{"formula": "Bi2MnFeO6", "sg": "P1", "xc": "r2SCAN", "θ_CW [K]": -360}
{"formula": "Sc4Ni3Ir", "sg": "Pmmm", "case": "Mössbauer signal from 193Ir nuclei", "xc": "r2SCAN", "quadrupole splitting (QS) at the Ir site [mm/s]": -0.95, "electric field gradient V_zz at Ir [×10²¹ V/m²]": -5.90, "EFG asymmetry parameter η at the Ir site": 0.54}
{"formula": "rutile TiO2", "sg": "P42/mnm", "case": "interstitial Zn", "xc": "r2SCAN with HSE06 band edges", "remark": "further charges may be stable", "trap level E_t − E_v (+2/+1) [eV]": 3.25, "trap depth E_c − E_t (+2/+1) [eV]": 0.13}
{"formula": "Tl2Fe2Cl7", "sg": "Cm", "xc": "HSE06", "computed minimum vertical gap between the valence and conduction bands [eV]": 2.40, "bandgap calculated with spin–orbit coupling (SOC) [eV]": 2.37}